{"compound": "cubic AgYMg2", "space_group": "No. 216", "method": "hybrid DFT (HSE06)", "ΔH_f [eV per atom]": -0.20}
{"compound": "tetragonal In2Ir2Sr", "space_group": "No. 139", "method": "BEEF-vdW", "ΔH_f [eV per atom]": -0.31}
{"compound": "Sn2Sb2Te5", "space_group": "P-3m1", "method": "r2SCAN+rVV10", "ΔH_f [eV per atom]": -0.20}
{"compound": "monoclinic SrBaGe4Sb4", "space_group": "No. 10", "method": "rVV10", "ΔH_f [eV per atom]": -0.32}
{"compound": "monoclinic GaInAg2F6", "space_group": "No. 12", "method": "DFT-LDA", "remark": "doubtful: it includes the strain energy of another functional's geometry", "ΔH_f [eV per atom]": -1.91}
{"compound": "orthorhombic Al2TaW", "space_group": "No. 65", "method": "RPA@r2SCAN", "ΔH_f [eV per atom]": -0.06}
{"compound": "Cu5Sn", "space_group": "R32", "method": "r2SCAN+SOC", "ΔH_f [eV per atom]": 0.05}
{"compound": "monoclinic DyLuO4", "space_group": "No. 8", "method": "DFT (PBEsol)", "ΔH_f [eV per atom]": -2.96}
{"compound": "monoclinic Rb3ICl2F6", "space_group": "No. 12", "method": "DFT (PBEsol)", "ΔH_f [eV per atom]": -1.80}
{"compound": "tetragonal GaCuBe2Te4", "space_group": "No. 121", "method": "hybrid DFT (HSE06)", "remark": "doubtful: it includes the strain energy of another functional's geometry", "ΔH_f [eV per atom]": -0.44}
{"compound": "monoclinic CaSr2BaSe4", "space_group": "No. 10", "method": "DFT (r2SCAN)", "ΔH_f [eV per atom]": -2.33}
{"compound": "monoclinic AgAu2Cu2", "space_group": "No. 15", "method": "r2SCAN+rVV10+SOC", "ΔH_f [eV per atom]": -0.01}
{"compound": "tetragonal Cd2RbCsP2", "space_group": "No. 99", "method": "DFT-LDA", "ΔH_f [eV per atom]": -0.39}
{"compound": "rhombohedral VTi3C3N", "space_group": "No. 160", "method": "DFT (PBEsol)", "ΔH_f [eV per atom]": -1.10}
{"compound": "tetragonal Cu2Mg2Ca", "space_group": "No. 139", "method": "DFT (r2SCAN)", "ΔH_f [eV per atom]": -0.06}
{"compound": "trigonal TiSb2O6F2", "space_group": "No. 147", "method": "SevenNet-l3i5+D3(BJ) (machine-learned potential)", "ΔH_f [eV per atom]": -1.83}
{"compound": "tetragonal Al2MgSe4", "space_group": "No. 111", "method": "PET-MAD-S 1.6+D3(BJ) (machine-learned potential)", "ΔH_f [eV per atom]": -1.14}
{"compound": "cubic InV3", "space_group": "No. 223", "method": "PET-OMAD-S (machine-learned potential)", "ΔH_f [eV per atom]": 0.13}
{"compound": "Sc2PdAl3", "space_group": "R-3m", "method": "WC", "remark": "doubtful: it includes the strain energy of another functional's geometry", "ΔH_f [eV per atom]": -0.71}
{"compound": "tetragonal Hg3LiPd2Y6", "space_group": "No. 107", "method": "DFT-LDA", "ΔH_f [eV per atom]": -0.70}
{"compound": "Ba2HgO3", "space_group": "R-3m", "method": "MACE-MPA-0 (machine-learned potential)", "ΔH_f [eV per atom]": -2.02}
{"compound": "rhombohedral GaCdSbS", "space_group": "No. 160", "method": "DFT (PBEsol)", "ΔH_f [eV per atom]": -0.36}
{"compound": "cubic K3TeH", "space_group": "No. 221", "method": "DFT (r2SCAN)", "ΔH_f [eV per atom]": -0.87}
{"compound": "orthorhombic MoCoTi", "space_group": "No. 74", "method": "MS-B86bl", "ΔH_f [eV per atom]": -0.09}